Within r2SCAN, Li₆NI₂Br (space group I4/m, no. 87) is found to have an electron effective mass in the ab plane of 0.36 m_e and an effective mass of electrons along the crystallographic c axis of 0.32 m_e. SrCo₂FeP₃O₁₂ (space group Imma, no. 74) was studied in r2SCAN+U, where its electron m* (∥ a) equals 20 m_e and its effective mass of electrons along the crystallographic c axis equals 35 m_e. Al₃Ca₂Si₃O₁₃ (space group P2₁/m, no. 11) was studied in r2SCAN, where its electron effective mass along [010] equals 1.1 m_e and its conduction-band effective mass at 3° from the a axis equals 6.3 m_e. ordered Li₂Te₀.₅S₀.₅ (space group P4/mmm, no. 123) was studied in r2SCAN, where its electron effective mass in the ab plane equals 0.40 m_e and its effective mass of electrons along the crystallographic c axis equals 0.36 m_e. Na₂N₈H₂₇P₃ (space group P2₁/m, no. 11) was studied in r2SCAN+rVV10, where its effective electron mass at 9° to the [101̄] direction equals 0.73 m_e, its electron effective mass along [010] equals 0.79 m_e and its effective electron mass at 11° to the [101] direction equals 1.4 m_e. Within r2SCAN+rVV10, CuBiGdO₄ (space group I4mm, no. 107) is found to have an electron effective mass in the ab plane of 0.55 m_e. Within r2SCAN+rVV10, TlCs₂I₅ (space group I4mm, no. 107) is found to have an electron effective mass in the ab plane of 0.26 m_e and an effective mass of electrons along the crystallographic c axis of 0.56 m_e. Within r2SCAN+U, TiCr₃K₃O₈ (space group R3̄m, no. 166) is found to have an electron effective mass in the ab plane of 2.8 m_e and an effective mass of electrons along the crystallographic c axis of 4.3 m_e. Mn₂Ba₂OSe₂F₂ (space group I4/mmm, no. 139) was studied in r2SCAN, where its electron effective mass in the ab plane equals 0.73 m_e and its effective mass of electrons along the crystallographic c axis equals 8.5 m_e. PoCl (space group C2/m, no. 12) was studied in r2SCAN+rVV10, where its electron effective mass along [010] equals 0.11 m_e, its electron m* (∥ a) equals 0.31 m_e and its me* (⊥ ab) equals 5.0 m_e. Within r2SCAN+rVV10, C30H24Cl2N8O2 (space group P-1) is found to have a conduction-band effective mass at 13° from the a axis of 3.1 m_e and an electron effective mass m* along a direction tilted 14° from the reciprocal axis b* of 9.5 m_e. RbNbBr3Cl3 (space group R3m) was studied in r2SCAN+rVV10, where its electron effective mass in the ab plane equals 1.8 m_e and its effective mass of electrons along the crystallographic c axis equals 1.7 m_e. K4As2O7 (space group C2/c) was studied in r2SCAN, where its effective electron mass at 7° to the [101] direction equals 0.49 m_e, its electron effective mass along [010] equals 0.54 m_e and its conduction-band effective mass at 29° from the a axis equals 0.55 m_e. Within r2SCAN, Cr₂YS₄ (space group Imma, no. 74) is found to have an effective mass of electrons along the crystallographic c axis of 0.71 m_e, an electron effective mass along [010] of 0.94 m_e and an electron m* (∥ a) of 1.2 m_e. LiPaSb2S6 (space group R3) was studied in r2SCAN+rVV10, where its electron effective mass in the ab plane equals 21 m_e and its effective mass of electrons along the crystallographic c axis equals 25 m_e. Within r2SCAN+rVV10, ReS₂O₉Cl (space group P1̄, no. 2) is found to have an effective electron mass at 13° to the [110] direction of 8.2 m_e. Within r2SCAN+rVV10, SiS₂ (space group P2₁/c, no. 14) is found to have an electron effective mass at 3° from the c axis of 0.51 m_e, an electron effective mass along [010] of 0.80 m_e and a me* at 3° from the (100) plane normal of 1.3 m_e. Within r2SCAN+rVV10, SnInTmCl₆ (space group P312, no. 149) is found to have an electron effective mass in the ab plane of 1.4 m_e and an effective mass of electrons along the crystallographic c axis of 1.5 m_e. RhBa₃TlO₆ (space group R3̄c, no. 167) was studied in r2SCAN, where its electron effective mass in the ab plane equals 0.69 m_e and its effective mass of electrons along the crystallographic c axis equals 0.51 m_e. Within r2SCAN+rVV10, ZnCs₂PH (space group P2₁/m, no. 11) is found to have an electron effective mass along [010] of 0.49 m_e, an electron effective mass along [101] of 0.65 m_e and an effective electron mass at 19° to the [101̄] direction of 1.2 m_e. Cs₃GeAsSe₅ (space group P2₁/c, no. 14) was studied in r2SCAN+rVV10, where its electron effective mass along [010] equals 1.3 m_e, its electron effective mass in a direction tilted 6 degrees from the perpendicular to the ab plane equals 1.7 m_e and its conduction-band effective mass at 6° from the a axis equals 2.0 m_e. V₂GaBiS₆ (space group P2₁/m, no. 11) was studied in r2SCAN+rVV10, where its electron effective mass along [010] equals 2.5 m_e. FrTi2Cl7 (space group P21/m) was studied in r2SCAN+U+rVV10, where its effective mass of electrons along the crystallographic c axis equals 9.7 m_e. Within r2SCAN+rVV10, Na₂HPO₃·5H₂O (space group Pmn2₁, no. 31) is found to have an electron m* (∥ a) of 0.71 m_e, an electron effective mass along [010] of 0.72 m_e and an effective mass of electrons along the crystallographic c axis of 1.1 m_e.